Q: What does rev-vdW-DF2 give for Zr_Mo defect 1.2 Å beneath the Si-terminated hexagonal MoSi2(10-11) surface?
A: The signed vertical distance of Zr above the clean slab's top atoms is -0.86 Å, the Zr displacement from the ideal lattice site is 0.35 Å, the distance from the zirconium atom to its nearest silicon neighbor is 2.64 Å, the distance from the zirconium atom to its nearest molybdenum neighbor is 3.26 Å, the net charge on zirconium (Bader partitioning) is 1.28 e and the maximal displacement magnitude among host atoms is 0.26 Å.